First-principles data

crystal, space group, system, method, theoretical lowest direct band-gap energy E_dir [eV], experimental value
Li4NH, "I41/a, No. 88", "(001) face, 7.4 Å film", HSE06@PBE, 2.121, -
Ga2AlAs3, P3m1, "(11-20) surface, 4.1 Å film", HSE06@PBE, 2.441, -
ferroelectric LiNbO3, -, -, GGA-PBEsol, 3.526, "smallest direct gap 3.9 eV (single crystal, 298 K, direct transition)"
In5As2Sb3, R3m, "(11-20) surface, 4.5 Å film", HSE, 2.048, "bulk InAs0.4Sb0.6 (alloy, F-43m): optical gap 0.1 eV (298 K, approximate composition of gap minimum; may be raised by Moss-Burstein shift, optical absorption)"